Calculated properties

We ran r²SCAN+rVV10 on ZrAg3TeI5 in Cm, no. 8 and found that its bulk modulus B_0 is 18 GPa.
When NbZrBa2O6 in Fm-3m, no. 225 is calculated with r²SCAN, the bulk modulus B_0 is 174 GPa.
When V3Ta2Si in P63/mmc, no. 194 is calculated with r²SCAN, the bulk modulus B_0 is 206 GPa.
When OsSiTe in P21/c, no. 14 is calculated with r²SCAN+rVV10, the bulk modulus B_0 is 157 GPa.
We ran r²SCAN+rVV10 on Ca3SrSb4S8F4 in P1, no. 1 and found that its bulk modulus B_0 is 36 GPa.
When TiMn3B4 in Pm is calculated with r²SCAN, the bulk modulus B_0 is 173 GPa.
When Ge5AsTe4 in I4/mmm is calculated with r²SCAN+rVV10, the bulk modulus B_0 is 49 GPa.
When ScLuGe2 in Pmmn, no. 59 is calculated with r²SCAN, the bulk modulus B_0 is 94 GPa.
When Mg2HgAs2 in I41/acd is calculated with r²SCAN, the bulk modulus B_0 is 52 GPa.
We ran r²SCAN on Be2Si8C9 in P3m1, no. 156 and found that its bulk modulus B_0 is 216 GPa.
We ran r²SCAN+U on VSm2O5 in Pnma, no. 62 and found that its bulk modulus B_0 is 135 GPa.
We ran r²SCAN+rVV10 on PdSiSe3 in C2/m and found that its bulk modulus B_0 is 26 GPa.